We ran LDA on the 8-formula-unit CaTiO3 perovskite supercell with 5 Zr substituted for Ti (single quasirandom supercell, lattice fixed at its zero-stress parameters, P1 symmetry, a ≤ b ≤ c in pseudocubic notation, single-domain state at 0 K) (remark: the same calculation in r2SCAN+rVV10 missed its lab check; the cell is polar, so this may be a frozen ferroelectric's response; r2SCAN+rVV10 overestimates undoped CaTiO3's permittivity) and found that its mean static dielectric constant ε0 is 43.5, its total (electronic + ionic) dielectric constant along a is 53.1, its static permittivity in the b direction is 41.9 and its static permittivity parallel to the c axis is 35.4.
We ran r²SCAN+rVV10 with PBEsol's Born charges and ε∞ on BaTiO3 in its perovskite form ((110) film clamped to the lattice of SrRuO3, space group Amm2, pseudocubic axes a ≤ b, single domain at 0 K and fixed strain) (remark: this method missed its lab check; the cell is polar, so this may be a frozen ferroelectric's response) and found that its mean static dielectric constant ε0 is 80.3, its through-thickness static relative permittivity is 35.7, its total (electronic + ionic) dielectric constant along a is 41.2, its static permittivity in the b direction is 41.3 and its static permittivity parallel to the c axis is 158.
When monoclinic (P21/c) HfO2 with Sc on 6.25% of the cation sites and W on 3.12% of the cation sites (stress-free, one quasi-random Hf29Sc2WO64 cell) is calculated with HSE06, the average clamped static dielectric constant is 17.6, the lowest eigenvalue of the clamped static dielectric tensor is 14.5, the intermediate principal value of the clamped static dielectric tensor is 18.1 and the highest principal static k value at fixed strain is 20.1.
We ran LDA on Hf0.5Zr0.5O2 in the tetragonal P42/nmc structure with Y replacing 6.25% of the cations, charge-balanced by vacancies on 1.56% of the O sites (in-plane cell vectors of the polar phase's (111) plane scaled by +2% biaxial strain, own orientation of lowest energy, one special quasi-random Hf15Zr15Y2O63 cell) (remark: the same calculation in r2SCAN+rVV10 missed its lab check; the tetragonal cell is distorted, and is tetragonal only on average) and found that its average clamped static dielectric constant is 33.8, its clamped out-of-plane static dielectric constant, with the fourfold axis tilted about 55° from the normal is 24.6, its lowest eigenvalue of the clamped static dielectric tensor is 21.5, its intermediate principal value of the clamped static dielectric tensor is 28.4 and its highest principal static k value at fixed strain is 51.5.
When LaAlO3 in its perovskite form (single-domain C2/c film, (001) orientation, biaxial strain of 0%, a ≤ b in pseudocubic notation, fixed cell at 0 K) is calculated with r²SCAN+rVV10 with PBEsol's Born charges and ε∞ (remark: not checked against measurements; its symmetry isn't settled), the mean static dielectric constant ε0 is 26.3, the through-thickness static relative permittivity is 26.3, the total (electronic + ionic) dielectric constant along a is 26.3, the static permittivity in the b direction is 26.3 and the static permittivity parallel to the c axis is 26.3.
When (Al, H) co-doped rutile TiO2 (1 Ti-site Al and 1 interstitial H in 8 f.u.) (fully strained single-domain (110) epilayer on RuO2, lowest-energy configuration sampled, SG P1, axes as in ideal rutile, a ≤ b, at 0 K and constant strain) is calculated with GGA-PBEsol (remark: the same calculation in r2SCAN+rVV10 missed its lab check; the cell is polar, so this may be a frozen ferroelectric's response; undoped rutile TiO2 comes out much too soft), the mean static dielectric constant ε0 is 115, the through-thickness static relative permittivity is 133, the total (electronic + ionic) dielectric constant along a is 86.9, the static permittivity in the b direction is 108 and the static permittivity parallel to the c axis is 149.
When calcium-doped Hf0.5Zr0.5O2 in the polar Pca2_1 phase, Ca on 6.25% of cation sites with compensating V_O on 3.12% of O sites ((001) film, 0% biaxial strain, one Hf15Zr15Ca2O62 SQS) is calculated with LDA (remark: not checked against measurements), the average clamped static dielectric constant is 22.8, the through-thickness static dielectric constant at fixed strain is 25.1, the mean optical dielectric constant is 5.18, the static relative permittivity εr along the long axis a at constant strain is 19.9, the static relative permittivity εr along the b axis at constant strain is 23.5 and the static k value along the polar c axis at fixed strain is 25.1.
We ran LDA on perovskite SrHfO3 ((001) film at 0% biaxial strain, space group Pnma, pseudocubic axes a ≤ b, single domain at 0 K and fixed strain) (remark: not checked against measurements) and found that its mean static dielectric constant ε0 is 28.1, its through-thickness static relative permittivity is 27.2, its total (electronic + ionic) dielectric constant along a is 27.1, its static permittivity in the b direction is 30.1 and its static permittivity parallel to the c axis is 27.3.
When a rutile TiO2/SnO2 (100) superlattice (2 and 1 cation planes in turn, stress-free, space group Pnn2, the ideal rutile cell's axes, single domain at 0 K and fixed strain) is calculated with LDA (remark: the same calculation in r2SCAN+rVV10 missed its lab check; the rutile cell can't hold a distortion that may lower it; functionals disagree on how polar it is; the cell is polar, so this may be a frozen ferroelectric's response; undoped rutile TiO2 comes out much too soft), the mean static dielectric constant ε0 is 202, the static k value (out of plane) is 31.4, the total (electronic + ionic) dielectric constant along a is 31.4, the static permittivity in the b direction is 42.2 and the static permittivity parallel to the c axis is 530.
We ran GGA-PBEsol on perovskite SrTiO3 with 4 La for Sr and 4 Al for Ti in 8 formula units (one quasi-random cell, stress-free, space group Cc, pseudocubic axes a ≤ b ≤ c, single domain at 0 K and fixed strain) (remark: the same calculation in r2SCAN+rVV10 missed its lab check; omits the quantum motion that keeps real SrTiO3 non-polar) and found that its mean static dielectric constant ε0 is 47.5, its total (electronic + ionic) dielectric constant along a is 47.6, its static permittivity in the b direction is 47.5 and its static permittivity parallel to the c axis is 47.5.
We ran r²SCAN+rVV10 with PBEsol's Born charges and ε∞ on rutile TiO2 ((111) film strained 25% of the way to the lattice of SnO2, space group C2, the ideal rutile cell's axes a ≤ b, single domain at 0 K and fixed strain) (remark: this method missed its lab check; its symmetry isn't settled; undoped rutile TiO2 comes out much too soft) and found that its mean static dielectric constant ε0 is 395, its through-thickness static relative permittivity is 295, its total (electronic + ionic) dielectric constant along a is 276, its static permittivity in the b direction is 276 and its static permittivity parallel to the c axis is 630.
We ran r²SCAN on (Y, Ta)-codoped t-HfO2 (P42/nmc) with dopants on 6.25% and 6.25% of cation sites, respectively (σ = 0, single SQS configuration, Hf28Y2Ta2O64) (remark: the same calculation in r2SCAN+rVV10 missed its lab check; the tetragonal cell is distorted, and is tetragonal only on average; functionals disagree widely) and found that its average clamped static dielectric constant is 54.8, its lowest eigenvalue of the clamped static dielectric tensor is 20.0, its intermediate principal value of the clamped static dielectric tensor is 56.0 and its highest principal static k value at fixed strain is 88.4.
We ran r²SCAN+rVV10 on tetragonal (P42/nmc) Hf0.5Zr0.5O2 with Mg on 3.12% of the cation sites and compensating vacancies on 1.56% of the O sites (clamped to the polar phase's (111) plane at -1% biaxial strain, in its own lowest orientation, one quasi-random Zr16Hf15MgO63 cell) (remark: this method missed its lab check; the tetragonal cell is distorted, and is tetragonal only on average) and found that its average clamped static dielectric constant is 35.5, its clamped out-of-plane static dielectric constant, with the fourfold axis tilted about 55° from the normal is 37.6, its lowest eigenvalue of the clamped static dielectric tensor is 20.2, its intermediate principal value of the clamped static dielectric tensor is 40.3 and its highest principal static k value at fixed strain is 45.9.
We ran r²SCAN+rVV10 on lanthanum and niobium co-doped HfO2, monoclinic P21/c polymorph, 12.5% and 12.5% of cation sites respectively (σ = 0, single SQS configuration, Hf24La4Nb4O64) and found that its average clamped static dielectric constant is 21.5, its lowest eigenvalue of the clamped static dielectric tensor is 17.1, its intermediate principal value of the clamped static dielectric tensor is 21.7 and its highest principal static k value at fixed strain is 25.8.
We ran r²SCAN+rVV10 on ZrO2 in the polar orthorhombic phase (space group Pca2_1, No. 29) with uncompensated V_O on 3.12% of O sites ((001) film, biaxial misfit strain 0%, Zr32O62 computational cell) (remark: not checked against measurements) and found that its average clamped static dielectric constant is 25.0, its through-thickness static dielectric constant at fixed strain is 26.5, its mean optical dielectric constant is 5.51, its static relative permittivity εr along the long axis a at constant strain is 21.8, its static relative permittivity εr along the b axis at constant strain is 26.7 and its static k value along the polar c axis at fixed strain is 26.5.
We ran r²SCAN on polar o-ZrO2 co-doped on the cation sublattice with Al (6.25%) and Ta (6.25%) ((001) film, 0% biaxial strain, one Zr28Al2Ta2O64 SQS) (remark: not checked against measurements) and found that its average clamped static dielectric constant is 27.3, its through-thickness static dielectric constant at fixed strain is 31.2, its mean optical dielectric constant is 4.97, its static relative permittivity εr along the long axis a at constant strain is 21.0, its static relative permittivity εr along the b axis at constant strain is 29.6 and its static k value along the polar c axis at fixed strain is 31.2.
When polar o-ZrO2 co-doped on the cation sublattice with Ga (6.25%) and Ta (6.25%) (σ = 0, single SQS configuration, Zr28Ga2Ta2O64) is calculated with r²SCAN+rVV10, the average clamped static dielectric constant is 26.0, the static relative permittivity εr along the long axis a at constant strain is 21.0, the static relative permittivity εr along the b axis at constant strain is 28.1 and the static k value along the polar c axis at fixed strain is 29.0.
We ran LDA on a (110) superlattice of rutile TiO2 and GeO2 (1 and 1 cation planes in turn, stress-free, space group Pmmm, the ideal rutile cell's axes a ≤ b, single domain at 0 K and fixed strain) (remark: the same calculation in r2SCAN+rVV10 missed its lab check; functionals disagree on whether it's polar; undoped rutile TiO2 comes out much too soft) and found that its mean static dielectric constant ε0 is 404, its static k value (out of plane) is 27.5, its total (electronic + ionic) dielectric constant along a is 37.7, its static permittivity in the b direction is 37.7 and its static permittivity parallel to the c axis is 1140.
When HfO2 in the tetragonal P42/nmc structure with Ba replacing 3.12% of the cations, charge-balanced by vacancies on 1.56% of the O sites (in-plane cell vectors of the polar phase's (001) plane scaled by -1% biaxial strain, own orientation of lowest energy, one special quasi-random Hf31BaO63 cell) is calculated with r²SCAN (remark: the same calculation in r2SCAN+rVV10 missed its lab check; the tetragonal cell is distorted, and is tetragonal only on average), the average clamped static dielectric constant is 34.5, the static κ normal to the film at fixed strain, in-plane fourfold axis is 34.3, the lowest eigenvalue of the clamped static dielectric tensor is 25.6, the intermediate principal value of the clamped static dielectric tensor is 32.1 and the highest principal static k value at fixed strain is 45.6.
When La-doped m-Hf0.5Zr0.5O2 (P21/c), 12.5 cat% La, with 3.12% compensating O vacancies (in-plane cell vectors of the polar phase's (001) plane scaled by 0% biaxial strain, own orientation of lowest energy, one special quasi-random Hf14Zr14La4O62 cell) is calculated with r²SCAN+rVV10 (remark: not checked against measurements), the average clamped static dielectric constant is 19.5, the static permittivity normal to the film at fixed strain, with its long axis along the film's normal and its twofold axis in the film's plane is 17.1, the mean optical dielectric constant is 4.67, the lowest eigenvalue of the clamped static dielectric tensor is 16.9, the intermediate principal value of the clamped static dielectric tensor is 20.4 and the highest principal static k value at fixed strain is 21.2.
We ran r²SCAN on Ca-doped m-HfO2 (P21/c), 3.12 cat% Ca, with 1.56% compensating O vacancies (in-plane cell vectors of the polar phase's (111) plane scaled by +2% biaxial strain, own orientation of lowest energy, one special quasi-random Hf31CaO63 cell) (remark: not checked against measurements) and found that its average clamped static dielectric constant is 18.5, its ε⊥ at constant strain (long axis ≈55°, twofold axis ≈55° to the film normal, normal within the obtuse monoclinic angle) is 19.6, its mean optical dielectric constant is 4.62, its lowest eigenvalue of the clamped static dielectric tensor is 15.4, its intermediate principal value of the clamped static dielectric tensor is 19.8 and its highest principal static k value at fixed strain is 20.2.
When polar o-HfO2 co-doped on the cation sublattice with Y (6.25%) and Ta (6.25%) ((001) film, +2% biaxial strain, one Hf28Y2Ta2O64 SQS) is calculated with r²SCAN+rVV10 (remark: not checked against measurements), the average clamped static dielectric constant is 24.2, the through-thickness static dielectric constant at fixed strain is 24.3, the mean optical dielectric constant is 4.74, the static relative permittivity εr along the long axis a at constant strain is 20.5, the static relative permittivity εr along the b axis at constant strain is 27.9 and the static k value along the polar c axis at fixed strain is 24.3.
We ran LDA on (Al, Li) co-doped rutile TiO2 (2 Ti-site Al and 2 interstitial Li in 8 f.u.) (lowest-energy arrangement identified, unstressed, C2, a ≤ b in the ideal rutile setting, single-domain constant-strain response at 0 K) (remark: the same calculation in r2SCAN+rVV10 missed its lab check; undoped rutile TiO2 comes out much too soft) and found that its mean static dielectric constant ε0 is 41.9, its total (electronic + ionic) dielectric constant along a is 31.8, its static permittivity in the b direction is 32.9 and its static permittivity parallel to the c axis is 61.1.
When (Lu, Nb)-codoped t-ZrO2 (P42/nmc) with dopants on 6.25% and 6.25% of cation sites, respectively (σ = 0, single SQS configuration, Zr28Lu2Nb2O64) is calculated with HSE06 (remark: the same calculation in r2SCAN+rVV10 missed its lab check), the average clamped static dielectric constant is 47.7, the lowest eigenvalue of the clamped static dielectric tensor is 19.9, the intermediate principal value of the clamped static dielectric tensor is 58.1 and the highest principal static k value at fixed strain is 65.1.